Calculated properties

* Cu$_2$SiSeTe$_2$ (space group Cmc2$_1$): PET-OMAD-S (machine-learned potential) shear modulus (Hill average) 24.85 GPa, Young's modulus (Hill average) 65.86 GPa, Poisson's ratio (Hill average) 0.325, longitudinal speed of sound in a polycrystal 4.097 km/s, transverse speed of sound in a polycrystal 2.086 km/s, elastic Debye temperature 242.2 K
* ordered Ta$_{0.625}$Nb$_{0.375}$C (space group P4/mmm), substitutional Hf impurity at the Ta site (site 2 of 2), 1 in 10: PET-MAD-S 1.6 (machine-learned potential) substitution energy -0.88 eV
* KNbO$_3$ (space group Pm), substitutional Ir impurity at the Nb site, 1 in 6: GAM calculated widest gap near the Fermi level 1.290 eV, calculated gap between filled and empty levels 0.000 eV
* W$_2$FeB$_2$ (space group P4/mbm), substitutional C impurity at the B site, 1 in 12: DFT (r2SCAN) substitution energy 2.20 eV
* TiMoSi (space group Pnma), substitutional Pt impurity at the Mo site, 1 in 8: DFT-PBEsol substitution energy -0.22 eV
* BaAg2SnTeS2Se (space group P1): DFT (r2SCAN) hole mass (harmonic mean over directions) 0.415 m_e
* Nb2PtGa3 (space group P63/mmc), (10-10) surface, 13.4 Å film: hybrid DFT (HSE06) calculated band gap 0.00 eV
* SrPb$_2$Ti$_3$O$_9$ (space group Pm), neutral Pb vacancy defect (site 1 of 2), 30-atom cell: hybrid DFT (HSE06) calculated widest gap near the Fermi level 1.776 eV, calculated gap between filled and empty levels 1.776 eV